Simulation summary

Task: estimate the HSE06 result for a gallium–hydrogen defect pair (Ga_As–H_i) in zinc blende gallium arsenide (charge 0, spin 1/2, about Cs symmetry, nucleus: As with 4 Ga at 2.44 to 2.47 Å, 3.95 Å from the atom with the most spin, mean of 2 alike) (remark: the isotropic part lacks core polarization; in a test radical the isotropic part was over 25% off the all-electron value).
Answer: principal HFCC A(⁷⁵As), smallest in magnitude 18.0 MHz, intermediate-magnitude principal value of the ⁷⁵As hyperfine tensor 18.6 MHz and largest-magnitude principal value of the ⁷⁵As hyperfine tensor 59.2 MHz

Q: What does HSE06 give for lutetium on the hafnium site (Lu_Hf) in HfO2 (hafnia) (space group Pca2_1) (charge 0, spin 1/2, about C1 symmetry, nucleus: Hf with 7 O at 2.05 to 2.20 Å, 3.17 Å from the atom with the most spin) (remark: a lower, rearranged state exists; the defect's images may have set the spin's place; the electron may be partly the host's own; the isotropic part lacks core polarization)?
A: The principal component of A(¹⁷⁷Hf) with the smallest absolute value is -7.67 MHz, the hafnium-177 hyperfine interaction tensor eigenvalue with the middle absolute value is -8.00 MHz and the ¹⁷⁷Hf principal hyperfine coupling constant (largest in magnitude) is -8.60 MHz.

Task: estimate the r2SCAN+rVV10 result for a free-standing (101) film of 8 cation layers cut from polar orthorhombic (Pca21) Hf0.5Zr0.5O2 (polar axis c, Hf and Zr in alternate planes, with 2 × (F⁻ added on the positive face and O replaced by F on the negative face) per 37 Å² cell) (remark: not checked against measurements; includes the effect of the field from its faces' net charge; the bare film is only metastable; it may have no barrier to the lower form; only metastable).
Answer: reaction energy per pair of surface charges added to the bare film, consuming HF and releasing H2O (negative = favorable) -2.966 eV

Q: What does RPBE give for interstitial Cu at the Σ13 (510)[001] symmetric tilt grain boundary in rock-salt TiN (one solute atom per 0.91 nm²) (remark: not checked against measurements)?
A: The Δ(2γ_int) per solute atom in the Rice-Wang model, solute at its most stable site on either fracture surface (negative = embrittling) is 0.40 eV.

Task: estimate the r2SCAN+rVV10 with HSE06 band edges result for Ca on Mg's site in MgZnSe2 (space group P-4m2) (an ordered alloy, in the growth that favours it most, with chemical potentials relative to the elements of -4.58 eV for Ca and -2.88 eV for Mg) (remark: not checked against measurements).
Answer: charge-state +2 formation energy (E_F at the VB maximum) 1.41 eV, charge-state +1 formation energy (E_F at the VB maximum) 1.97 eV, charge-state 0 formation energy (E_F at the VB maximum) 1.08 eV and defect formation energy at mid-gap 1.08 eV

Q: What does PBEsol give for the band of the Si-H stretch of SiH bonded to three Si (one mode per cell) at the reacting site after the step PH3(g) → PH2* + H* (at the two atoms of one dimer (bare Si and bare Si)) on clean Si0.75Ge0.25(001)-2×1 (2.4 nm² cell) (remark: the product may have lower forms)?
A: The harmonic vibrational wavenumber ν̃ is 2098 cm⁻¹.

Q: What does r2SCAN+rVV10 on rescaled r2SCAN geometries give for N migration by the interstitial mechanism in TiC (space group Fm-3m) (at rest N takes a site of C and pushes that atom out) (remark: not checked against measurements; the lowest interstitial has a host atom off its site, which may take a high barrier to reach; in the undisturbed crystal it would dissolve less, bind to vacancies much more strongly and perhaps move faster)?
A: The migration barrier for 3D diffusion without ZPE correction is 3.04 eV and the 3D diffusion barrier with r2SCAN zero-point correction is 3.03 eV.

Q: What does PBE0-D3(BJ)//ωB97X-D3(BJ) give for the gas-phase dissociative ionization e⁻ + HfF(NMe2)2 → HfF(NMe2) + NMe2⁺ (rearranged) + 2 e⁻ (remark: not checked against measurements)?
A: The thermochemical threshold E_th(0 K) is 9.76 eV.

Q: What does LDA on r2SCAN+rVV10 geometries give for the short-circuited Ni/PbZr0.5Ti0.5O3/Ni heterostructure (tetragonal P4mm film, all layers (001)-oriented) (film of 17 cation planes with PbO ends, ordered alloy supercell, fcc Ni electrodes strained to match it, single polarization domain) (remark: the same calculation in HSE06 missed its lab check; an interface reacted)?
A: The electron SBH at the interface on the tail side of the polarization vector is 1.04 eV, the φ_Bn at the interface where P points from the film into the electrode is 0.85 eV, the E_F − E_V at the interface that the polarisation points away from is 1.29 eV and the hole barrier height for polarization directed toward the interface is 1.48 eV.

Task: estimate the r2SCAN-D4//ωB97X-D3(BJ) result for the reactant complex of the gas-phase abstraction Rh(EtCp)(CO)2 + OH → Rh(cyclo[C(CH2CH2)CHCHCHCH])(CO)2 + H2O (spin multiplicity 2) (remark: not checked against measurements).
Answer: H(298 K) − ΣH(free reactants, 298 K) -80.3 kJ/mol

Q: What does LDA give for ZrO2 (polar orthorhombic, No. 29) doped with Sr and Nb on 6.25% and 12.5% of the cation sites respectively (zero stress, single Zr26Nb4Sr2O64 SQS, homogeneous polarization switching via Pbcm, O ions crossing the cation planes) (remark: not checked against measurements)?
A: The activation barrier for ferroelectric switching is 114.9 meV per formula unit, the energy offset of the reversed-polarization state from the starting state, without dopant migration is 1.5 meV per formula unit and the spontaneous polarization P_s (half the switched charge along c) is 71.8 μC/cm2.

Q: What does r²SCAN give for NiAl (nickel monoaluminide) (space group Pm-3m) (under uniaxial strain perpendicular to (110), in-plane lattice parameters fixed)?
A: The true tensile stress at 1.2% strain is 3.75 GPa, the true tensile stress at 3% strain is 8.82 GPa, the true tensile stress at 6% strain is 15.9 GPa and the true tensile stress at 9% strain is 21.4 GPa.

Q: What does r²SCAN give for a sulfur–hydrogen defect pair (S_Si–H_i) in silicon-I (lowest-energy configuration for each charge state)?
A: The relaxation volume in charge state 0 is 4.3 Å^3, the slope of the defect formation energy versus biaxial strain in the (001) plane (tensile positive) for charge state 0 is -33 meV/%, the dE_f/dε for uniaxial stress ∥ [110] (ε > 0 in tension, q = 0, min. over orientations) is -22 meV/% and the maximum ∂E_form/∂ε over orientations, uniaxial tension along [110] with lateral relaxation, charge state 0 is -10 meV/%.

Task: estimate the rev-vdW-DF2 result for CH2 on Mo(110) with 6.2 preadsorbed Br atoms per nm² (A = 1.12 nm²) (remark: this method missed its lab check on clean surfaces).
Answer: E_f (vs. CH4(g), H2(g)) 0.37 eV and change in adsorbate binding energy from the clean surface (positive = weakened, negative = strengthened) 0.13 eV

Q: What does binary-encounter-Bethe (BEB) theory on G0W0 levels//ωB97X-D3(BJ) give for gaseous Ni(EtCp)H (name: (ethylcyclopentadienyl)hydridonickel) (remark: not checked against measurements)?
A: The total electron-impact ionization cross section at 10 eV is 0.389 Å², the total electron-impact ionization cross section at 12 eV is 1.26 Å², the total electron-impact ionization cross section at 15 eV is 3.28 Å², the total electron-impact ionization cross section at 20 eV is 7.38 Å², the total electron-impact ionization cross section at 30 eV is 13.6 Å² and the total electron-impact ionization cross section at 50 eV is 19.1 Å².

Q: What does HSE06 give for the Si-Si + 2Cl complex at a regular bond near the nitrided SiO2/Si(001) interface (distance from interface 1 into the Si: 1.2 Å) (remark: one site in one model; a metastable level; includes a wider rearrangement of the stack; the defect moves or rebonds away from this site; this method missed its lab check)?
A: The E(+2/+1) − E_V, with E_V of Si is 0.43 eV.